DFT results

## hydroxylated monoclinic HfO2(-111), with 2.3 terminal OH and 2.3 bridging OH per nm², reaction C3H9OSi* + H* → C3H10OSi at a full inhibitor layer of (dimethylamino)trimethylsilane (bound by SiMe3(NMe2) + H* → SiC3H9* + C2H7N; 3.1 per nm²), 1.31 nm² cell
ωB97M-V//r2SCAN+rVV10 results
remark: r2SCAN+rVV10 missed its lab check on layers' densities and losses
energy of reaction to the adsorbed products: 0.69 eV
energy change of reaction, with the gaseous product released from the surface: 2.09 eV
desorption energy of the gaseous by-product: 1.40 eV

## bare TiN(100), dicobalt hexacarbonyl tert-butylacetylene adsorbed on a full inhibitor layer of aniline (bound by aniline → C6H6N* + ½ H2; 4.5 per nm²), 1.78 nm² cell
optB88-vdW//r2SCAN+rVV10 results
remark: not checked against measurements
molecular adsorption energy (negative if bound): -0.81 eV

## amorphous SiO2 surface bearing 4.1 OH groups per nm², reaction [C6H5O]* + Ru(tmm)(CO)3 → [C6H5O]Ru(tmm)(CO)2* + CO (Ru(tmm)(CO)3 = tricarbonyl(trimethylenemethane)ruthenium) at a full inhibitor layer of phenol (bound by phenol + OH* → C6H5O* + H2O; 4.1 per nm²), less one molecule per cell,, 1.45 nm² supercell, gas pressure 10 Pa
transition-state theory on ωB97M-V//r2SCAN+rVV10 results
remark: not checked against measurements; from a constrained structure, not a true saddle; one patch of a glass that a learned potential made; the slab has a lower form; with estimated vibrations
log10 of the net rate per site in s⁻¹ at 150 °C, ignoring competing reactions: -20.6
log10 of the net rate per site in s⁻¹ at 250 °C, ignoring competing reactions: -17.0
log10 of the net rate per site in s⁻¹ at 350 °C, ignoring competing reactions: -14.5

## Ru (0001), bare, reaction Si(OH)(OtBu)3 → C12H27O4Si* + H* (by O-H scission; Si(OH)(OtBu)3 = tris(tert-butoxy)(hydroxy)silane) at a full inhibitor layer of (dimethylamino)trimethylsilane (bound by SiMe3(NMe2) → SiC5H14N* + ½ H2; 1.9 per nm²), less one molecule per cell,, 1.57 nm² supercell, gas pressure 10 Pa
transition-state theory on r2SCAN+rVV10 results
remark: not checked against measurements; an unconfirmed saddle; with estimated vibrations
decadic logarithm of the reverse reaction rate constant, k in s⁻¹, at 250 °C: 8.9
log10 γ (γ = reaction probability per collision) at 250 °C: 0.0

## bare W(110), reaction C4H9S* → C4H9* + S* at a full inhibitor layer of butanethiol (bound by BuSH → C4H9S* + ½ H2; 6.1 per nm²), 1.48 nm² cell
transition-state theory on r2SCAN+rVV10 results
remark: this method missed its lab check on layers' densities and losses; the loss may only thin the layer; the product can fall back, so it assumes a further step that takes 1 s; the products may lie far above their lowest places; with estimated vibrations
log10 of the net rate per site in s⁻¹ at 150 °C, ignoring competing reactions: 5.0
log10 of the net rate per site in s⁻¹ at 250 °C, ignoring competing reactions: 4.0
log10 of the net rate per site in s⁻¹ at 350 °C, ignoring competing reactions: 3.3
log10 of the net rate per site in s⁻¹ at 450 °C, ignoring competing reactions: 2.8

## Cu (111), bare, reaction Si2Cl6 → Si2Cl5* + Cl* at a full inhibitor layer of aniline (bound by aniline → C6H6N* + ½ H2; 5.4 per nm²), 1.48 nm² supercell, gas pressure 10 Pa
transition-state theory on optB88-vdW//r2SCAN+rVV10 results
remark: not checked against measurements; a surface atom is drawn up, over an unknown barrier; from a constrained structure, not a true saddle; its electronic state is in doubt; the final products' energy is unknown; with estimated vibrations
log10 of the net rate per site in s⁻¹ at 250 °C, ignoring competing reactions: -32.5
log10 of the net rate per site in s⁻¹ at 400 °C, ignoring competing reactions: -25.3
log10 of the net rate per site in s⁻¹ at 550 °C, ignoring competing reactions: -20.6